First-principles data

orthorhombic VWGeSi3 (Amm2), neutral Vac_Ge, 36-atom cell by vdW-DF2 → density of states within about 0.4 eV of the Fermi energy 0.446 states/eV per atom
vacancy-ordered double perovskite K2TiCl6 (Fm-3m) by hybrid DFT (HSE06) → calculated maximum gap around the Fermi energy 3.453 eV, calculated gap between the highest occupied and lowest unoccupied levels 3.453 eV
orthorhombic TiRu6Al5 (Cmmm), (010) surface, 19.0 Å film by DFT (r2SCAN) → density of states within about 0.2 eV of the Fermi energy 0.761 states/eV per atom
Fe2Pd6Ag, slab model of the (001) surface, about 8 Å thick (on the ordered crystal's own axes) by hybrid DFT (HSE06) → net magnetic moment μ 0.98 μB per atom
orthorhombic Au4Al (Cmmm), (010) surface, 19.5 Å film by r2SCAN+SOC → surface energy per unit area 1.06 J/m2
rhombohedral Sc4PdNi2Zn (R-3m), (10-10) surface, 3.9 Å film by PET-OMat-S (machine-learned potential) → surface energy per unit area 1.29 J/m2
monoclinic Sc5HfN6 (C2/m), Mo_Sc (site 1 of 3), 1 in 15 by optPBE-vdW (remark: doubtful: it includes the strain energy of another functional's geometry) → substitution energy E_sub 3.42 eV
tetragonal Sc4RuPd3 (P4/mmm), (110) surface, 4.5 Å film by hybrid DFT (HSE06) (remark: doubtful: it includes the strain energy of another functional's geometry) → surface energy per unit area 1.47 J/m2